First-principles data

reaction Ir(cod)(Cp)* → Ir(cod)* + (Cp)* on Ir(111) precovered with 5.6 CO per nm², 1.61 nm² cell, cod: 1,5-cyclooctadiene; RPBE//rev-vdW-DF2 (remark: the path may rise further; only an estimate, as no saddle converged; the reactant is unbound in this method, so this means little); forward activation barrier from the adsorbed reactant 0.69 eV
surface reaction CH₃CH(CH₃)OH_ads → CH₃C(CH₃)OH_ads + H_ads on Ru(0001) with 5.9 × 10¹⁴ cm⁻² of preadsorbed CH₃, surface cell area 1.02 nm²; RPBE//rev-vdW-DF2 (remark: the reactant is unbound in this method, so this means little); forward activation barrier from the adsorbed reactant 1.74 eV
AlCl₂F* → AlCl₂* + F* on the Al-terminated D0₂₃ ZrAl₃(110) surface; rev-vdW-DF2 (remark: this method missed its lab check); forward activation barrier from the adsorbed reactant 0.52 eV; transition-state energy referenced to the vapour-phase reactant -1.80 eV
surface reaction cyclo[CCH₂CH₂CHCHCH₂CH₂CH](ads) → cyclo[CCH₂CH₂CHCHCH₂CHCH](ads) + H(ads) on Rh(100); rev-vdW-DF2 (remark: this method missed its lab check); forward activation barrier from the adsorbed reactant 0.08 eV
elementary step Mo(C₆H₆)₂* → Mo(C₆H₆)* + C₆H₆* on the Si-terminated tetragonal MoSi₂(112) slab bearing 6.1 Cl per nm², surface cell area 1.65 nm²; rev-vdW-DF2 (remark: this method missed its lab check on clean surfaces' barriers; the surface itself rearranges; includes a transfer of charge that depends on the cell, and is probably overstated; the barrier may be too high, as the path starts above the reactants' lowest state; the layer rearranges into a higher form than its reference, and a lower one may exist; the search may have missed a lower arrangement of the layer; may include a further rebuilding of the surface; only an estimate, as no saddle converged); forward activation barrier from the adsorbed reactant 2.61 eV
elementary step SiHCl₃* → SiCl₃* + H* on the Ni/Si-terminated NiSi(111) surface precovered by 0.6 iPr-dad nm⁻², 1.54 nm² cell, iPr-dad: 1,4-diisopropyl-1,4-diazabutadiene; optB88-vdW//rev-vdW-DF2 (remark: the same calculation in rev-vdW-DF2 missed its lab check on clean surfaces' barriers); forward activation barrier from the adsorbed reactant 0.32 eV; transition-state energy referenced to the vapour-phase reactant -0.32 eV
bond-breaking step MoO₂F₂* → MoO₂F* + F* on zinc-precovered molybdenum (110), 14.3 Zn nm⁻², surface cell area 1.12 nm²; rev-vdW-DF2 (remark: this method missed its lab check on clean surfaces' barriers); forward activation barrier from the adsorbed reactant 0.57 eV; transition-state energy referenced to the vapour-phase reactant -0.55 eV; transition-state destabilization relative to the clean surface, both energies referenced to the gas (positive = less stable) 3.05 eV
dissociation of adsorbed CH₃CO into adsorbed CH₂CO and H on the Al/Ru-terminated RuAl(110) surface; rev-vdW-DF2 (remark: this method missed its lab check); forward activation barrier from the adsorbed reactant 0.51 eV
reaction Al(hfac)Cl2* → AlCl2* + hfac* on Al/Cu-terminated θ-CuAl2(101), hfac: hexafluoroacetylacetonate; RPBE//rev-vdW-DF2 (remark: the surface itself rearranges; DFT didn't follow the whole path; the reactant is unbound in this method, so this means little); forward activation barrier from the adsorbed reactant 1.01 eV
Mo(CH₃NCH₂)(a) → Mo(a) + CH₃NCH₂(a) on the Mo₅Si₃(110) surface terminated by Si; r²SCAN+rVV10//rev-vdW-DF2 (remark: the same calculation in rev-vdW-DF2 missed its lab check); forward activation barrier from the adsorbed reactant 1.60 eV
elementary step Al(N(CH₃)₂)(C5H5)* -> Al(N(CH₃)₂)* + C5H5* over Al-terminated NiAl(100); optB88-vdW//rev-vdW-DF2 (remark: the same calculation in rev-vdW-DF2 missed its lab check; an adsorbate's ring lies on the surface, and has nearly left its metal; the saddle is mainly another motion than the bond's breaking); forward activation barrier from the adsorbed reactant 1.08 eV
the reaction Co(CH2CHCH2)(CO)3* → Co(CH2CHCH)(CO)3* + H* on Co(0001); RPBE//rev-vdW-DF2 (remark: a ligand is bound by another atom than usual; it probably has a faster way to split); forward activation barrier from the adsorbed reactant 0.66 eV
dissociation of adsorbed SiBrCl₂ to adsorbed SiCl₂ and Br on Sc/Si-terminated ScSi(010) (unit cell with c < a < b); r²SCAN+rVV10//rev-vdW-DF2 (remark: the same calculation in rev-vdW-DF2 missed its lab check); forward activation barrier from the adsorbed reactant 0.09 eV
dissociation of adsorbed AlH into adsorbed Al and H on the Al-terminated Ni₂Al₃(101̄1) surface; optB88-vdW//rev-vdW-DF2 (remark: the same calculation in rev-vdW-DF2 missed its lab check); forward activation barrier from the adsorbed reactant 0.50 eV
the reaction SiH2Cl2* → SiH2Cl* + Cl* on Si-terminated CoSi2(111) precovered with 1.3 iPr-amd per nm², 1.49 nm² cell, iPr-amd: N,N'-diisopropylacetamidinate; RPBE//rev-vdW-DF2 (remark: the reactant is unbound in this method, so this means little); forward activation barrier from the adsorbed reactant 1.94 eV
reaction Al(CH3CH(CH2)CH3)I* → AlI* + CH3CH(CH2)CH3* on Al/Cu-terminated η2-CuAl(001) (axes b < c < a); rev-vdW-DF2 (remark: this method missed its lab check); forward activation barrier from the adsorbed reactant 0.61 eV
dissociation of adsorbed Hf(NH)Cl₂ into adsorbed HfNCl₂ and H on the Hf/N-terminated HfN(100) surface; optB88-vdW//rev-vdW-DF2 (remark: the same calculation in rev-vdW-DF2 missed its lab check; the barrier may be too low, as DFT didn't follow the whole path); forward activation barrier from the adsorbed reactant 0.99 eV